First-principles data

- isolated Si adatom on Ir(110): transition-state theory on PBEsol (remark: the same calculation in r2SCAN+rVV10 missed its lab check on barriers) adatom hop rate per path along the easy diffusion direction at 25 °C 3.2e+06 s⁻¹, adatom hop rate per path along the easy diffusion direction at 100 °C 4.9e+07 s⁻¹, adatom hop rate per path along the easy diffusion direction at 250 °C 1.1e+09 s⁻¹, adatom hop rate per path along the easy diffusion direction at 400 °C 6.1e+09 s⁻¹